DFT results

formula, space group, system, theory, remark, result, expt.
LuZn3PAs2, P-6m2, -, PET-MAD-S 1.6 (machine-learned potential), -, single-crystal elastic constant C11 91.66 GPa; single-crystal elastic constant C12 58.91 GPa; single-crystal elastic constant C13 10.14 GPa; single-crystal elastic constant C33 179.3 GPa; single-crystal elastic constant C44 -14.64 GPa, -
Ga₄SbAs₂P, "P4̄2m, tetragonal", -, GFN1-xTB (tight binding), -, volume per atom 24.8 Å³ per atom, -
NiAs-type ScTe, -, "+3% (0001) biaxial strain, out-of-plane dimension fixed", GGA-PBEsol, -, electronic DOS in a window of about ±0.2 eV centered on the Fermi energy 0.806 states/eV per atom; elastic strain energy 17.81 meV per atom; direction-averaged in-plane stress σip (positive for tension) 3.577 GPa, -
MgO, "Fm3̄m, cubic", -, revTPSS, -, calculated band-gap energy 4.67 eV, "band gap 7.8 eV (rock-salt, approximate)"
MoAs₂, "Pa3̄, cubic", -, optB88-vdW, doubtful: it includes the strain energy of another functional's geometry, energy relative to the C2/m phase 552.5 meV per atom, -
Ga₄SiO₈, "C2/m, monoclinic", at 1.5 GPa, GGA-PBEsol, -, calculated band-gap energy 2.67 eV, -
kappa-Al₂O₃, -, under +3% shear between [001] and [010], GGA-PBE, -, mean distance to the closest neighbouring atom 1.814 Å; minimum first-shell distance around O 1.757 Å; maximum distance from O to its first-shell neighbors 2.350 Å, -
paraelectric hexagonal YMnO3, P63/mmc, -, LDA+U, -, largest single-site spin moment (m_max) 3.874 μB, "YMnO3 (hexagonal P6_3cm, P63cm): ordered moment 3 μB (for Mn, approximate value, below Neel temperature, neutron diffraction)"